DFT results

Crystal	Symmetry	Case	Method	Remark	Result
hexagonal gallium nitride	-	sulfur-lithium pair (S<sub>N</sub>–Li<sub>Ga</sub>), energetically preferred configuration in each charge state	DD-r2SCAN	not checked against measurements	lowest principal value of the elastic dipole (positive if it expands the crystal) (charge +1, Fermi level at the valence band top) 10.3 eV; middle principal value of the elastic dipole (positive if it expands the crystal) (charge +1, Fermi level at the valence band top) 18.9 eV; highest principal value of the elastic dipole (positive if it expands the crystal) (charge +1, Fermi level at the valence band top) 20.4 eV
α-alumina	#167	lanthanum-hafnium pair (La<sub>Al</sub>–Hf<sub>Al</sub>), energetically preferred configuration in each charge state	DD-r2SCAN	the supercell may bias an open shell's anisotropy; not checked against measurements	lowest principal value of the elastic dipole (positive if it expands the crystal) (charge 0) 34.2 eV; middle principal value of the elastic dipole (positive if it expands the crystal) (charge 0) 62.0 eV; highest principal value of the elastic dipole (positive if it expands the crystal) (charge 0) 62.0 eV
w-aluminum nitride	-	magnesium-carbon pair (Mg<sub>Al</sub>–C<sub>N</sub>), energetically preferred configuration in each charge state	DD-r2SCAN	not checked against measurements	lowest principal value of the elastic dipole (positive if it expands the crystal) (charge -1, Fermi level at the valence band top) 0.8 eV; middle principal value of the elastic dipole (positive if it expands the crystal) (charge -1, Fermi level at the valence band top) 18.7 eV; highest principal value of the elastic dipole (positive if it expands the crystal) (charge -1, Fermi level at the valence band top) 18.7 eV
hexagonal germanium dioxide	-	interstitial antimony, in the most stable geometry along its diffusion pathway	PBEsol	a rival form or path lies close; not checked against measurements	lowest principal value of the elastic dipole (positive if it expands the crystal) (charge +3, Fermi level at the valence band top) 0.5 eV; middle principal value of the elastic dipole (positive if it expands the crystal) (charge +3, Fermi level at the valence band top) 4.1 eV; highest principal value of the elastic dipole (positive if it expands the crystal) (charge +3, Fermi level at the valence band top) 11.0 eV
BN	F-43m	interstitial Ge, in the lowest form on its migration path	HSE06	a rival form or path lies close; not checked against measurements	lowest principal value of the elastic dipole (positive if it expands the crystal) (charge +2, Fermi level at the valence band top) 41.0 eV; middle principal value of the elastic dipole (positive if it expands the crystal) (charge +2, Fermi level at the valence band top) 44.1 eV; highest principal value of the elastic dipole (positive if it expands the crystal) (charge +2, Fermi level at the valence band top) 71.7 eV
4H-silicon carbide	-	sulfur-boron pair (S<sub>C</sub>–B<sub>C</sub>), energetically preferred configuration in each charge state	DD-r2SCAN	not checked against measurements	lowest principal value of the elastic dipole (positive if it expands the crystal) (charge -1, Fermi level at the valence band top) 21.0 eV; middle principal value of the elastic dipole (positive if it expands the crystal) (charge -1, Fermi level at the valence band top) 24.2 eV; highest principal value of the elastic dipole (positive if it expands the crystal) (charge -1, Fermi level at the valence band top) 25.8 eV
zinc-blende InP	F-43m	C on P's site next to Sn on In's site, in its lowest form at each charge	HSE06	-	lowest principal value of the elastic dipole (positive if it expands the crystal) (charge 0) -10.6 eV; middle principal value of the elastic dipole (positive if it expands the crystal) (charge 0) -10.0 eV; highest principal value of the elastic dipole (positive if it expands the crystal) (charge 0) -10.0 eV
C	Fd-3m	N on C's site next to a vacancy of C, in the lowest form on its migration path	r²SCAN	a rival form or path lies close; this method missed its lab check	lowest principal value of the elastic dipole (positive if it expands the crystal) (charge -1, Fermi level at the valence band top) -4.1 eV; middle principal value of the elastic dipole (positive if it expands the crystal) (charge -1, Fermi level at the valence band top) -4.1 eV; highest principal value of the elastic dipole (positive if it expands the crystal) (charge -1, Fermi level at the valence band top) 7.9 eV
low quartz (silica)	-	vacancy-germanium pair (v<sub>O</sub>–Ge<sub>Si</sub>), energetically preferred configuration in each charge state	HSE06	not checked against measurements	lowest principal value of the elastic dipole (positive if it expands the crystal) (charge 0) -8.7 eV; middle principal value of the elastic dipole (positive if it expands the crystal) (charge 0) 1.1 eV; highest principal value of the elastic dipole (positive if it expands the crystal) (charge 0) 2.3 eV
cubic scandium oxide	-	fluorine-fluorine pair (F<sub>O</sub>–F<sub>O</sub>), energetically preferred configuration in each charge state	DD-r2SCAN	the supercell may bias an open shell's anisotropy; not checked against measurements	lowest principal value of the elastic dipole (positive if it expands the crystal) (charge -1, Fermi level at the valence band top) 6.6 eV; middle principal value of the elastic dipole (positive if it expands the crystal) (charge -1, Fermi level at the valence band top) 7.6 eV; highest principal value of the elastic dipole (positive if it expands the crystal) (charge -1, Fermi level at the valence band top) 11.9 eV
monoclinic HfO2	P21/c	Ca on Hf's site next to interstitial H, in its lowest form at each charge	HSE06	not checked against measurements	lowest principal value of the elastic dipole (positive if it expands the crystal) (charge -1, Fermi level at the valence band top) 5.9 eV; middle principal value of the elastic dipole (positive if it expands the crystal) (charge -1, Fermi level at the valence band top) 8.2 eV; highest principal value of the elastic dipole (positive if it expands the crystal) (charge -1, Fermi level at the valence band top) 17.2 eV
β-silicon nitride	#176	boron-aluminum pair (B<sub>Si</sub>–Al<sub>Si</sub>), energetically preferred configuration in each charge state	r²SCAN	the supercell may bias an open shell's anisotropy; not checked against measurements	lowest principal value of the elastic dipole (positive if it expands the crystal) (charge -1, Fermi level at the valence band top) -5.9 eV; middle principal value of the elastic dipole (positive if it expands the crystal) (charge -1, Fermi level at the valence band top) -3.9 eV; highest principal value of the elastic dipole (positive if it expands the crystal) (charge -1, Fermi level at the valence band top) -0.5 eV
beta-Ga2O3	C2/m	C on O's site next to interstitial Ga, in its lowest form at each charge	DD-r2SCAN	not checked against measurements	lowest principal value of the elastic dipole (positive if it expands the crystal) (charge +3, Fermi level at the valence band top) 17.4 eV; middle principal value of the elastic dipole (positive if it expands the crystal) (charge +3, Fermi level at the valence band top) 26.0 eV; highest principal value of the elastic dipole (positive if it expands the crystal) (charge +3, Fermi level at the valence band top) 30.1 eV
cubic yttrium oxide	-	silicon-calcium pair (Si<sub>Y</sub>–Ca<sub>Y</sub>), energetically preferred configuration in each charge state	HSE06	the pair may not be bound; not checked against measurements	lowest principal value of the elastic dipole (positive if it expands the crystal) (charge -2, Fermi level at the valence band top) -2.6 eV; middle principal value of the elastic dipole (positive if it expands the crystal) (charge -2, Fermi level at the valence band top) -0.5 eV; highest principal value of the elastic dipole (positive if it expands the crystal) (charge -2, Fermi level at the valence band top) 15.1 eV
diamond cubic silicon	#227	zinc-aluminum pair (Zn<sub>Si</sub>–Al<sub>Si</sub>), energetically preferred configuration in each charge state	HSE06	-	lowest principal value of the elastic dipole (positive if it expands the crystal) (charge 0) -1.5 eV; middle principal value of the elastic dipole (positive if it expands the crystal) (charge 0) 6.2 eV; highest principal value of the elastic dipole (positive if it expands the crystal) (charge 0) 12.7 eV
zinc-blende GaAs	F-43m	Be on Ga's site next to Sn on Ga's site, in its lowest form at each charge	r²SCAN	-	lowest principal value of the elastic dipole (positive if it expands the crystal) (charge 0) -0.6 eV; middle principal value of the elastic dipole (positive if it expands the crystal) (charge 0) -0.6 eV; highest principal value of the elastic dipole (positive if it expands the crystal) (charge 0) -0.5 eV
ZrSiO4	I41/amd	F on O's site next to a vacancy of O, in the lowest form on its migration path	PBEsol	a rival form or path lies close; not checked against measurements	lowest principal value of the elastic dipole (positive if it expands the crystal) (charge +1, Fermi level at the valence band top) -8.0 eV; middle principal value of the elastic dipole (positive if it expands the crystal) (charge +1, Fermi level at the valence band top) -3.6 eV; highest principal value of the elastic dipole (positive if it expands the crystal) (charge +1, Fermi level at the valence band top) -0.8 eV
wurtzite zinc oxide	-	nitrogen-aluminum pair (N<sub>O</sub>–Al<sub>Zn</sub>), energetically preferred configuration in each charge state	DD-r2SCAN	not checked against measurements	lowest principal value of the elastic dipole (positive if it expands the crystal) (charge 0) -3.4 eV; middle principal value of the elastic dipole (positive if it expands the crystal) (charge 0) -3.2 eV; highest principal value of the elastic dipole (positive if it expands the crystal) (charge 0) -3.0 eV
cassiterite (tin dioxide)	-	vacancy-tantalum pair (v<sub>Sn</sub>–Ta<sub>Sn</sub>), energetically preferred configuration in each charge state	HSE06	the supercell may bias an open shell's anisotropy; not checked against measurements	lowest principal value of the elastic dipole (positive if it expands the crystal) (charge -2, Fermi level at the valence band top) 2.3 eV; middle principal value of the elastic dipole (positive if it expands the crystal) (charge -2, Fermi level at the valence band top) 6.7 eV; highest principal value of the elastic dipole (positive if it expands the crystal) (charge -2, Fermi level at the valence band top) 13.6 eV
zircon-type hafnium silicate	-	interstitial platinum, in the most stable geometry along its diffusion pathway	r²SCAN	not checked against measurements	lowest principal value of the elastic dipole (positive if it expands the crystal) (charge 0) 11.7 eV; middle principal value of the elastic dipole (positive if it expands the crystal) (charge 0) 17.3 eV; highest principal value of the elastic dipole (positive if it expands the crystal) (charge 0) 22.3 eV
monoclinic zirconia	#14	titanium-fluorine pair (Ti<sub>Zr</sub>–F<sub>O</sub>), energetically preferred configuration in each charge state	HSE06	the supercell may bias an open shell's anisotropy; not checked against measurements	lowest principal value of the elastic dipole (positive if it expands the crystal) (charge 0) -6.7 eV; middle principal value of the elastic dipole (positive if it expands the crystal) (charge 0) -4.6 eV; highest principal value of the elastic dipole (positive if it expands the crystal) (charge 0) -1.4 eV
ordered Hf<sub>0.5</sub>Zr<sub>0.5</sub>O<sub>2</sub>	#7	tungsten-nitrogen pair (W<sub>Hf</sub>–N<sub>O</sub>), ordered alloy, lowest-energy configuration for each charge state	HSE06	the supercell may bias an open shell's anisotropy; not checked against measurements	lowest principal value of the elastic dipole (positive if it expands the crystal) (charge 0) -2.1 eV; middle principal value of the elastic dipole (positive if it expands the crystal) (charge 0) 1.2 eV; highest principal value of the elastic dipole (positive if it expands the crystal) (charge 0) 7.3 eV
sinoite (disilicon dinitride oxide)	-	vacancy-aluminum pair (v<sub>N</sub>–Al<sub>Si</sub>), energetically preferred configuration in each charge state	DD-r2SCAN	the pair may not be bound; not checked against measurements	lowest principal value of the elastic dipole (positive if it expands the crystal) (charge -2, Fermi level at the valence band top) -1.7 eV; middle principal value of the elastic dipole (positive if it expands the crystal) (charge -2, Fermi level at the valence band top) 11.0 eV; highest principal value of the elastic dipole (positive if it expands the crystal) (charge -2, Fermi level at the valence band top) 20.4 eV